Simulation summary

antiparallel-stacked SnS₂ bilayer (interlayer sliding, AbC AcB → AbC BaC), 8 GPa out-of-plane compression, bottom-to-top site notation, anions capitalized
functional: optB86b-vdW
remark: not checked against measurements; this method probably binds layers somewhat too strongly
sliding barrier: 91.52 meV per unit cell
sliding barrier per area: 7.849 meV/Å²

R-type (parallel) bilayer GaS sliding from the AbbA BccB state to the AbbA CaaC state, 1 GPa out-of-plane compression, bottom-to-top site notation, anions capitalized
functional: rev-vdW-DF2
remark: not checked against measurements; this method probably binds layers somewhat too strongly
sliding barrier: 21.15 meV per unit cell
sliding barrier per area: 1.884 meV/Å²